{"compound": "cubic ScS(100)/hexagonal CdS(10-10)", "method": "r2SCAN+rVV10", "remark": "this method failed a lab check: work of separation", "work of interfacial separation [J m⁻²]": 0.710}
{"compound": "orthorhombic SiSe2(010)/monoclinic As2Se3(010)", "method": "r2SCAN+rVV10", "work of interfacial separation [J m⁻²]": 0.225, "closest atomic contact across the interface [angstrom]": 3.44, "potential step due to the interface dipole [eV]": -0.104}
{"compound": "cubic TmIn3(110)/tetragonal Hf5Te4(100)", "method": "r2SCAN+rVV10", "work of interfacial separation [J m⁻²]": 1.15, "closest atomic contact across the interface [angstrom]": 2.80, "contact potential [eV]": 0.248}
{"compound": "tetragonal CuMnAs(100)/orthorhombic Ag3AsS4(010)", "method": "r2SCAN+rVV10", "remark": "this method failed a lab check: work of separation", "work of interfacial separation [J m⁻²]": 1.75}
{"compound": "cubic La(111)/cubic Ag(111)", "method": "r2SCAN+rVV10", "work of interfacial separation [J m⁻²]": 2.24, "closest atomic contact across the interface [angstrom]": 2.99, "contact potential [eV]": -1.12}
{"compound": "orthorhombic Co2Si(101)/cubic CdS(110)", "method": "r2SCAN+rVV10", "remark": "this method failed a lab check: work of separation", "work of interfacial separation [J m⁻²]": 1.87}
{"compound": "C2/c Cu6Sn5(100) on Fm-3m Cu(110), fit 2", "method": "r2SCAN+rVV10", "work of interfacial separation [J m⁻²]": 2.50, "closest atomic contact across the interface [angstrom]": 2.44, "contact potential [eV]": 0.00225}
{"compound": "cubic SiGe(110)/cubic PbTe(110), coincidence cell 2", "method": "r2SCAN+rVV10", "work of interfacial separation [J m⁻²]": 0.980, "closest atomic contact across the interface [angstrom]": 2.52}
{"compound": "tetragonal TiAlN2(001) [rock salt (100)]/cubic Cu(100)", "method": "r2SCAN+rVV10", "work of interfacial separation [J m⁻²]": 2.48, "closest atomic contact across the interface [angstrom]": 2.52, "contact potential [eV]": -3.04}
{"compound": "rhombohedral NaInSe2(10-14)/tetragonal AlGaAs2(100) [zincblende (110)], coincidence cell 4", "method": "r2SCAN+rVV10", "work of interfacial separation [J m⁻²]": 0.690, "closest atomic contact across the interface [angstrom]": 2.54, "potential step due to the interface dipole [eV]": -1.37}
{"compound": "SiC(110) [F-43m]/orthorhombic YScO3(100)", "method": "r2SCAN+rVV10", "work of interfacial separation [J m⁻²]": 2.97, "closest atomic contact across the interface [angstrom]": 1.69, "potential step due to the interface dipole [eV]": 2.54}
{"compound": "Im-3m Ta(100) on Pnma Sr3SiO(010)", "method": "r2SCAN+rVV10", "remark": "this method failed a lab check: work of separation", "work of interfacial separation [J m⁻²]": 1.53}